Relaxed structures from a DFT study of CHOH adsorbed on Ir(211) precovered with 1.6 (Cp) per nm²

They can include metastable forms and reference structures, such as a clean host or a free molecule. Learned potentials proposed many of the starting structures, and made any amorphous part.

A slab (C16H17Ir120O), relaxed in rev-vdW-DF2 with the first 60 atoms held:
154
Lattice="13.643 0 0 -2.7286 13.3674 0 0 0 25" pbc="T T F"
Ir 6.822 0 6
Ir -0.273 1.337 6
Ir 6.276 2.674 6
Ir -0.819 4.01 6
Ir 5.73 5.347 6
Ir -1.364 6.684 6
Ir 5.184 8.02 6
Ir -1.91 9.357 6
Ir 4.639 10.694 6
Ir -2.456 12.031 6
Ir 2.183 0.446 6.788
Ir 8.732 1.782 6.788
Ir 1.637 3.119 6.788
Ir 8.186 4.456 6.788
Ir 1.091 5.792 6.788
Ir 7.64 7.129 6.788
Ir 0.546 8.466 6.788
Ir 7.094 9.803 6.788
Ir 0 11.139 6.788
Ir 6.549 12.476 6.788
Ir 11.187 0.891 7.575
Ir 4.093 2.228 7.575
Ir 10.642 3.565 7.575
Ir 3.547 4.901 7.575
Ir 10.096 6.238 7.575
Ir 3.002 7.575 7.575
Ir 9.55 8.912 7.575
Ir 2.456 10.248 7.575
Ir 9.004 11.585 7.575
Ir 1.91 12.922 7.575
Ir 0 0 8.363
Ir 6.549 1.337 8.363
Ir -0.546 2.674 8.363
Ir 6.003 4.01 8.363
Ir -1.091 5.347 8.363
Ir 5.457 6.684 8.363
Ir -1.637 8.02 8.363
Ir 4.912 9.357 8.363
Ir -2.183 10.694 8.363
Ir 4.366 12.031 8.363
Ir 9.004 0.446 9.151
Ir 1.91 1.782 9.151
Ir 8.459 3.119 9.151
Ir 1.364 4.456 9.151
Ir 7.913 5.792 9.151
Ir 0.819 7.129 9.151
Ir 7.367 8.466 9.151
Ir 0.273 9.803 9.151
Ir 6.822 11.139 9.151
Ir -0.273 12.476 9.151
Ir 4.366 0.891 9.938
Ir 10.914 2.228 9.938
Ir 3.82 3.565 9.938
Ir 10.369 4.901 9.938
Ir 3.274 6.238 9.938
Ir 9.823 7.575 9.938
Ir 2.729 8.912 9.938
Ir 9.277 10.248 9.938
Ir 2.183 11.585 9.938
Ir 8.732 12.922 9.938
Ir 6.797 0 10.719
Ir 13.344 1.341 10.725
Ir 6.256 2.673 10.72
Ir 12.802 4.008 10.732
Ir 5.704 5.337 10.728
Ir 12.255 6.673 10.726
Ir 5.159 8.016 10.716
Ir 11.703 9.348 10.716
Ir 4.616 10.688 10.712
Ir 11.159 12.028 10.717
Ir 2.155 0.453 11.455
Ir 8.705 1.786 11.483
Ir 1.614 3.125 11.481
Ir 8.169 4.44 11.476
Ir 1.072 5.774 11.48
Ir 7.619 7.118 11.452
Ir 0.512 8.451 11.458
Ir 7.065 9.798 11.452
Ir -0.032 11.131 11.456
Ir 6.521 12.479 11.461
Ir 2.468 10.241 12.242
Ir 11.195 0.893 12.32
Ir 4.106 2.251 12.289
Ir 10.646 3.555 12.288
Ir 3.548 4.901 12.29
Ir 10.109 6.225 12.284
Ir 3.011 7.555 12.282
Ir 9.539 8.937 12.29
Ir 9.002 11.59 12.273
Ir 1.916 12.928 12.252
Ir 0.003 0.003 13.11
Ir 6.539 1.344 13.117
Ir -0.545 2.677 13.134
Ir 6.006 4.012 13.129
Ir -1.085 5.344 13.129
Ir 5.452 6.682 13.122
Ir 11.996 8.023 13.139
Ir 4.904 9.345 13.143
Ir -2.178 10.69 13.099
Ir 4.358 12.017 13.127
Ir 8.976 0.409 13.769
Ir 1.893 1.738 13.769
Ir 7.869 5.819 13.757
Ir 0.778 7.166 13.766
Ir 7.338 8.457 13.77
Ir 0.246 9.807 13.783
Ir 6.764 11.115 13.752
Ir -0.315 12.46 13.765
Ir 8.394 3.114 13.906
Ir 1.31 4.443 13.912
Ir 9.72 7.552 14.491
Ir 2.622 8.943 14.495
Ir 4.281 0.803 14.553
Ir 10.821 2.195 14.564
Ir 3.749 3.509 14.561
Ir 10.273 4.926 14.562
Ir 3.181 6.264 14.555
Ir 9.233 10.196 14.633
Ir 2.085 11.577 14.559
Ir 8.685 12.871 14.559
H 4.258 13.356 15.694
C 8.575 3.173 16.088
C 1.516 4.492 16.096
C 2.405 13.009 16.051
H -2.054 11.155 16.189
C 10.508 11.239 16.281
C 9.658 2.179 16.377
C 2.613 3.51 16.389
C 9.211 4.499 16.386
C 2.135 5.828 16.387
C 9.789 12.532 16.363
H 7.571 2.973 16.483
H 0.514 4.286 16.493
O 3.676 13.265 16.492
C 8.311 10.723 16.64
C 8.391 12.209 16.59
H 13.025 0.075 16.687
H 9.414 1.177 16.727
H 2.4 2.503 16.749
C 10.893 2.867 16.66
C 3.838 4.22 16.656
C 10.613 4.315 16.662
H 8.624 5.349 16.737
C 3.541 5.662 16.655
H 1.54 6.67 16.741
C 9.641 10.181 16.726
H 7.407 10.183 16.917
H 1.757 12.87 16.933
H 9.942 9.213 17.123
H 11.745 2.434 17.188
H 4.707 3.797 17.162
H 11.25 5.037 17.174
H 4.174 6.395 17.155
H 7.69 12.822 17.158

A slab (C16H17Ir120O), relaxed in rev-vdW-DF2 with the first 60 atoms held:
154
Lattice="13.643 0 0 -2.7286 13.3674 0 0 0 25" pbc="T T F"
Ir 6.822 0 6
Ir -0.273 1.337 6
Ir 6.276 2.674 6
Ir -0.819 4.01 6
Ir 5.73 5.347 6
Ir -1.364 6.684 6
Ir 5.184 8.02 6
Ir -1.91 9.357 6
Ir 4.639 10.694 6
Ir -2.456 12.031 6
Ir 2.183 0.446 6.788
Ir 8.732 1.782 6.788
Ir 1.637 3.119 6.788
Ir 8.186 4.456 6.788
Ir 1.091 5.792 6.788
Ir 7.64 7.129 6.788
Ir 0.546 8.466 6.788
Ir 7.094 9.803 6.788
Ir 0 11.139 6.788
Ir 6.549 12.476 6.788
Ir 11.187 0.891 7.575
Ir 4.093 2.228 7.575
Ir 10.642 3.565 7.575
Ir 3.547 4.901 7.575
Ir 10.096 6.238 7.575
Ir 3.002 7.575 7.575
Ir 9.55 8.912 7.575
Ir 2.456 10.248 7.575
Ir 9.004 11.585 7.575
Ir 1.91 12.922 7.575
Ir 0 0 8.363
Ir 6.549 1.337 8.363
Ir -0.546 2.674 8.363
Ir 6.003 4.01 8.363
Ir -1.091 5.347 8.363
Ir 5.457 6.684 8.363
Ir -1.637 8.02 8.363
Ir 4.912 9.357 8.363
Ir -2.183 10.694 8.363
Ir 4.366 12.031 8.363
Ir 9.004 0.446 9.151
Ir 1.91 1.782 9.151
Ir 8.459 3.119 9.151
Ir 1.364 4.456 9.151
Ir 7.913 5.792 9.151
Ir 0.819 7.129 9.151
Ir 7.367 8.466 9.151
Ir 0.273 9.803 9.151
Ir 6.822 11.139 9.151
Ir -0.273 12.476 9.151
Ir 4.366 0.891 9.938
Ir 10.914 2.228 9.938
Ir 3.82 3.565 9.938
Ir 10.369 4.901 9.938
Ir 3.274 6.238 9.938
Ir 9.823 7.575 9.938
Ir 2.729 8.912 9.938
Ir 9.277 10.248 9.938
Ir 2.183 11.585 9.938
Ir 8.732 12.922 9.938
Ir 13.34 1.343 10.723
Ir 6.251 2.675 10.722
Ir 12.805 4.008 10.724
Ir 5.708 5.342 10.727
Ir 12.253 6.675 10.732
Ir 5.163 8.01 10.723
Ir 11.706 9.348 10.719
Ir 4.613 10.69 10.715
Ir 11.16 12.022 10.716
Ir 4.068 13.366 10.71
Ir 2.147 0.446 11.461
Ir 8.703 1.783 11.456
Ir 1.606 3.126 11.483
Ir 8.164 4.463 11.474
Ir 1.073 5.779 11.48
Ir 7.625 7.116 11.48
Ir 0.525 8.448 11.454
Ir 7.067 9.788 11.46
Ir -0.031 11.134 11.45
Ir 6.519 12.469 11.452
Ir 1.917 12.935 12.241
Ir 11.193 0.861 12.293
Ir 4.098 2.249 12.285
Ir 10.651 3.583 12.283
Ir 3.548 4.905 12.29
Ir 10.094 6.245 12.288
Ir 3.024 7.56 12.29
Ir 9.553 8.912 12.32
Ir 2.457 10.242 12.253
Ir 9.005 11.582 12.271
Ir 6.532 1.337 13.13
Ir 13.093 2.678 13.146
Ir 6.002 4.013 13.128
Ir -1.09 5.35 13.129
Ir 5.462 6.682 13.124
Ir -1.636 8.023 13.141
Ir 4.906 9.354 13.126
Ir -2.18 10.691 13.113
Ir 4.35 12.041 13.126
Ir 10.913 13.365 13.093
Ir 8.971 0.441 13.772
Ir 1.894 1.737 13.765
Ir 8.426 3.078 13.757
Ir 0.785 7.164 13.769
Ir 7.325 8.489 13.767
Ir 0.221 9.803 13.766
Ir 6.764 11.144 13.754
Ir -0.293 12.46 13.781
Ir 1.309 4.444 13.91
Ir 7.852 5.77 13.905
Ir 4.282 0.817 14.496
Ir 10.805 2.209 14.491
Ir 3.745 3.507 14.558
Ir 10.292 4.84 14.563
Ir 3.185 6.26 14.56
Ir 9.727 7.567 14.559
Ir 2.616 8.962 14.551
Ir 9.212 10.277 14.559
Ir 2.088 11.555 14.559
Ir 8.67 12.955 14.635
H 4.797 10.706 15.707
C 1.515 4.485 16.096
C 8.04 5.787 16.084
C 2.943 10.358 16.052
H -2.422 12.972 16.198
C 10.254 12.482 16.289
C 2.612 3.503 16.388
C 9.147 4.819 16.386
C 2.134 5.82 16.388
C 8.643 7.129 16.37
C 10.087 11.012 16.37
H 0.512 4.278 16.49
H 7.04 5.572 16.479
O 4.21 10.613 16.5
C 8.671 10.774 16.589
C 8.025 12.115 16.641
H 2.4 2.495 16.747
H 8.942 3.809 16.742
C 3.838 4.212 16.656
C 10.361 5.544 16.663
C 3.54 5.655 16.656
H 1.54 6.663 16.741
C 10.048 6.985 16.658
H 8.022 7.958 16.708
H 10.904 10.366 16.697
C 9.046 13.126 16.728
H 2.284 10.245 16.931
H 6.984 12.267 16.925
H 11.677 0.768 17.124
H 4.706 3.788 17.162
H 11.232 5.135 17.176
H 4.169 6.389 17.163
H 10.663 7.718 17.182
H 8.255 9.937 17.151
